{"compound": "gas-phase ion-pair formation e⁻ + CrCp(CO)2(NO) → CrCp(CO)2⁺ + NO⁻ + e⁻", "method": "r2SCAN-D4//ωB97X-D3(BJ)", "remark": "not checked against measurements; the double hybrid and the other functionals disagree", "thermochemical onset at 0 K [eV]": 9.78}
{"compound": "bare Rh(111) surface", "system": "reaction NH2* → NH* + H* (ligand's decomposition on a metal; following NH3 → NH2* + H), surface cell area 0.99 nm²", "method": "transition-state theory on r2SCAN+rVV10", "remark": "not checked against measurements; r2SCAN+rVV10's magnetism here may be an artefact", "log₁₀ of the first-order rate constant for barrier crossing at 100 °C, in s⁻¹": 2.2, "log₁₀ of the first-order rate constant for barrier crossing at 200 °C, in s⁻¹": 4.5, "log₁₀ of the first-order rate constant for barrier crossing at 300 °C, in s⁻¹": 6.0, "log₁₀ of the first-order rate constant for barrier crossing at 400 °C, in s⁻¹": 7.1}
{"compound": "Al1 N1", "system": "C_{N}–S_{N} center, charge +1, spin 1/2, about Cs symmetry, nucleus: Al with 4 N at 1.88 to 1.90 Å, 4.76 Å from the atom with the most spin, mean of 2 alike", "method": "HSE06", "²⁷Al nuclear quadrupole coupling constant (NQCC) [MHz]": 2.48, "asymmetry parameter η": 0.33, "Voronoi spin population of the atom [electrons]": 0.004, "p-projected spin magnetization within the atom's PAW sphere [electrons]": 0.002, "d contribution to the site's PAW-sphere spin magnetisation [electrons]": 0.001}
{"compound": "a-InGaZnO (In:Ga:Zn = 3:2:1)", "system": "In atom (bonded to 6 O; 3.62 Å from the defect) at an O vacancy holding one H (charge -1; as H on metal; the missing O was bonded to 2 In, 1 Ga and 1 Zn; nearest metals Ga at 1.9 Å, Zn at 2.1 Å, In at 2.2 Å, In at 2.4 Å and In at 3.6 Å)", "method": "r2SCAN", "remark": "such values missed their lab check, which had only other elements; a learned potential made the glass; it may ionize in a larger cell; metals trap two of the electrons, and in HSE06 such forms are almost never as stable as charge +1", "nuclear quadrupole interaction constant C_Q(¹¹⁵In) [MHz]": 265, "electric field gradient asymmetry parameter": 0.56}
{"compound": "Si dangling bond back-bonded to three Si atoms near the HfO2/Si(001) interface", "system": "0.6 Å into the Si from interface 1, the upper (001) face of Si against HfO2, total charge 0, reaction: Si• + NH3 → Si-NH2 + H", "method": "LC-ωPBE + transition-state theory with a kT/h prefactor", "remark": "one path at one site in one model; the bonds that change differ from those named; the released atom ends up bonded, not free; the products have a lower arrangement; not checked against measurements", "decadic logarithm of the ZPVE-corrected rate constant of the reverse reaction in s⁻¹ at 125 °C": 3.9, "decadic logarithm of the ZPVE-corrected rate constant of the reverse reaction in s⁻¹ at 400 °C": 7.8}
{"compound": "gaseous SiF2(OiPr)", "system": "name: difluoro(isopropoxo)silicon", "method": "G0W0@ωB97X-D3(BJ)//ωB97X-D3(BJ)", "remark": "not checked against measurements", "binding energy of occupied level 13, counted from the highest, with levels of like energy grouped [eV]": 16.3, "binding energy of occupied level 14, counted from the highest, with levels of like energy grouped [eV]": 16.3, "binding energy of occupied level 15, counted from the highest, with levels of like energy grouped [eV]": 16.8, "binding energy of occupied level 16, counted from the highest, with levels of like energy grouped [eV]": 17.6, "binding energy of occupied level 17, counted from the highest, with levels of like energy grouped [eV]": 17.8, "binding energy of occupied level 18, counted from the highest, with levels of like energy grouped [eV]": 19.2}
{"compound": "ordered Hf0.5Zr0.5O2", "space_group": "No. 7", "system": "Y_{Hf}–V_{O} center, polar orthorhombic phase, Hf and Zr in alternate (001) planes, charge 0, spin 1/2, on the O site with 2 Hf and 1 Zr at a mean 2.11 Å, about C1 symmetry, nucleus: O with 1 Hf at 2.00 Å, 1 Zr at 2.12 Å and 1 Y at 2.24 Å, 3.17 Å from the atom with the most spin", "method": "DD-PBE0 on HSE06 geometries", "isotropic hyperfine interaction with the oxygen-17 nucleus [MHz]": -7.97, "¹⁷O dipolar hyperfine coupling T (A∥ = a_iso + 2T) [MHz]": -2.01, "¹⁷O quadrupole coupling constant [MHz]": -1.23, "Voronoi spin population of the atom [electrons]": 0.031}
{"compound": "Ga1 N1", "system": "Li_{Ga}–Mn_{Ga} center, charge 0, Cs symmetry, local vibrational mode: the 7th highest of 7, in a phonon gap", "method": "r2SCAN", "mode kinetic energy fraction on the defect Li": 0.73, "normalized kinetic energy distribution (KED) weight in the mode for a neighboring N atom 2.21 Å away from the defect's Li": 0.02, "tilt of the defect Li atom's oscillation direction away from the c-axis [°]": 63}
{"compound": "reaction Ni(CH3CH(CH2)CH3)Cl* → Ni(CH3C(CH2)CH3)Cl* + H* on Al-terminated Ni2Al3(10-11)", "method": "RPBE//rev-vdW-DF2", "remark": "the barrier may be too low, as DFT didn't follow the whole path", "activation energy (Ea) relative to the adsorbed reactant state [eV]": 0.38}
{"compound": "NH-terminated TiN(111) (1 ML of NH on the sites of the next N layer)", "system": "O atom (in C4H10AlO; bonded to C and Al; accepting an H bond from N) of the adsorbed product of the step N-H* + AlMe2(OiPr) → N-AlMe(OiPr)* + CH4, surface concentration Γ = 1.08 nm⁻²", "method": "r2SCAN ΔSCF on r2SCAN+rVV10 geometries", "remark": "not checked against measurements; an idealized termination; the product may have lower forms; the hole is probably overscreened in this small cell", "core-level O 1s binding-energy shift (relative to O bonded to C and Al in gaseous AlMe2(OiPr), after adding the adsorbate-free surface's work function) [eV]": -2.84, "final-state (screening) part of the O 1s shift (relative to O bonded to C and Al in gaseous AlMe2(OiPr), after adding the adsorbate-free surface's work function) [eV]": -1.58}
{"compound": "polar orthorhombic HfO2", "space_group": "No. 29", "system": "Si_{Hf}–Y_{Hf} center, charge -1, C1 symmetry, local vibrational mode: the 2nd highest of 3", "method": "HSE06 at r2SCAN's lattice", "remark": "its lab check passed, but had no case like this; may lie within the host's longitudinal optical band", "ν_harm [cm^-1]": 825}
{"compound": "amorphous Ga-Zn oxide (Ga:Zn = 2:1)", "system": "Ga atom (bonded to 4 O; 3.50 Å from the defect) at an O vacancy (charge 0; the missing O was bonded to 2 Ga and 2 Zn; nearest metals Ga at 1.6 Å, Ga at 1.8 Å, Zn at 2.5 Å, Zn at 2.6 Å and Zn at 2.8 Å)", "method": "HSE06 on r2SCAN geometries", "remark": "such values missed their lab check; a learned potential made the glass", "⁷¹Ga quadrupole coupling constant (C_Q) [MHz]": 15.2}
{"compound": "extra Y atom in phosphosilicate glass with one P to eight Si", "system": "Fermi level at the middle of the band gap", "method": "PBEsol on r2SCAN geometries", "remark": "not checked against measurements; the glass is a bond-switching model", "thermodynamically stable charge state [e]": 1}
{"compound": "amorphous In-Ga-Zn oxide (In:Ga:Zn = 1:3:6)", "system": "O atom (bonded to 1 In, 1 Ga and 1 Zn; 3.34 Å from the defect) at interstitial H (charge -1; as a hydroxyl; nearest metals Zn at 2.4 Å, Zn at 2.4 Å, Ga at 2.6 Å, In at 2.7 Å and Ga at 3.0 Å)", "method": "r2SCAN", "remark": "such values missed their lab check; a learned potential made the glass; metals trap two of the electrons, and in HSE06 such forms are almost never as stable as charge +1; includes a lasting rearrangement of the glass", "nuclear quadrupole coupling constant C_Q of ¹⁷O [MHz]": 4.54, "electric field gradient asymmetry parameter": 0.83}
{"compound": "β-Si3N4(0001) surface with 6.0 Cl atoms and 6.0 NH groups per nm²", "system": "etch step (*N)2SiCl2 + HF(g) → (*N)SiCl2F + *NH (HF breaking the Si-N back bond; once the site has reacted with 1 HCl; the site also has a dative bond to *NH2), 1.50 nm² supercell", "method": "HSE06-D3(BJ)//r2SCAN+rVV10 with a CCSD(T) cluster correction", "remark": "r2SCAN+rVV10 missed its lab check on barriers; a barrierless path may exist; includes the relief of any strain from the step before", "energy barrier from the adsorbed reactants to the transition state [eV]": 0.54, "transition-state energy minus the sum of the isolated reactant energies [eV]": 0.75, "effective activation energy Ea,eff (greatest rise from any state to any later state) [eV]": 0.75}
{"compound": "rhombohedral Bi2Se3", "space_group": "R-3m", "system": "Si on Se's site, on the 6c site with 3 Bi neighbours at a mean 2.85 Å", "method": "G0W0@r2SCAN + r2SCAN+rVV10 relaxation energies", "remark": "spin-orbit coupling matters here, and is left out; a charge may not be stable; not converged with the cell's size; not checked against measurements", "(-2/0) CTL above the VBM [eV]": 0.73}
{"compound": "GaAs(110), outermost Ga atoms each bonded to one OH, outermost As atoms each bonded to one H", "system": "reaction O-H* + Hf(NMe2)4 → O-Hf(NMe2)3* + HNMe2 (first ligand exchange), surface cell area 1.35 nm²", "method": "RPBE//r2SCAN+rVV10", "remark": "r2SCAN+rVV10 missed its lab check on barriers; a barrierless path may exist; a lower path may exist; a more strongly bound state lies off this path", "activation barrier from the adsorbed state [eV]": 0.04}
{"compound": "hydroxylated α-Al2O3(0001) (15.3 bridging OH/nm²)", "system": "band of the symmetric Al-O stretch of OH bonded to two Al and Ru (mixed with the Al-O stretch of O bonded to two Al and Ru; one mode per cell) at the reacting site after the step O-H* + RuCp2 → O-Ru(C5H5)* + CpH, 1.4 nm² supercell", "method": "PBEsol", "remark": "not checked against measurements; the product may have lower forms; less sure, as it couples to atoms that were held; rough, from few k-points", "infrared intensity per cell, sum of the two in-plane polarizations [km/mol]": 200}
{"compound": "ScAl7N8", "space_group": "Cm", "system": "interstitial Ta, an ordered alloy", "method": "HSE06", "nearest-neighbor Ta-N distance (charge state 0) [Å]": 2.05}
{"compound": "the reaction SiH2Br* → SiHBr* + H* on Si-terminated Mo5Si3(110)", "method": "harmonic transition-state theory on RPBE//rev-vdW-DF2", "base-10 logarithm of the forward reaction rate constant in s⁻¹ at 200 °C": 5.3, "base-10 logarithm of the forward reaction rate constant in s⁻¹ at 300 °C": 6.8, "base-10 logarithm of the forward reaction rate constant in s⁻¹ at 400 °C": 7.7, "log10(k_rev/s⁻¹) at 300 °C, per site at unit coverages": 5.8}
{"compound": "Al(CH3)3Cl* + Cu* ⟶ Al(CH3)2Cl* + Cu(CH3)* on the mixed Al-Cu termination of the η2 phase of CuAl, (001) with axes b < c < a", "method": "RPBE//rev-vdW-DF2", "activation barrier with respect to the separately adsorbed reactants [eV]": 0.58}
{"compound": "cubic BN (F-43m) with Ge on 1.56% of the N sites (1.3×10²¹ cm⁻³)", "system": "periodic array of neutral dopants, at the undoped r2SCAN lattice, site symmetry 3m, no spin-orbit coupling", "method": "HSE06 on r2SCAN geometries", "remark": "not checked against measurements; another form is close in energy, and other methods may prefer it", "ΔE_VBM (doped − undoped, lowest sublevel, maj. spin) [eV]": -0.189, "spectral weight of the lowest level of the split valence band edge (majority spin) [%]": 84, "majority-spin VB edge shift (doped − undoped), second-lowest split level [eV]": 1.832, "majority-spin spectral weight of the second-lowest level of the split valence band edge [%]": 8}
{"compound": "alpha-quartz SiO2", "space_group": "P3221", "system": "C on Si's site next to interstitial Na, charge 0, spin 1/2, about C1 symmetry, nucleus: Si with 4 O at 1.61 to 1.62 Å, 2.9 Å from the atom with the most spin", "method": "PBEsol on HSE06 geometries", "remark": "the isotropic part lacks core polarization", "Fermi-contact hyperfine coupling a for silicon-29 [MHz]": -60.1, "b(²⁹Si) (A∥ = a + 2b) [MHz]": -3.98}
{"compound": "the gas-phase reaction MoO2Br2 + SiH(OSiH3)3 → MoH(O)2Br + SiBr(OSiH3)3", "system": "second reactant: a molecular model of a hydride; surface modeled: silica", "method": "ωB97X-D3(BJ)", "reaction entropy change ΔS at 298 K and a pressure of 1 bar [J/(mol K)]": 15.6}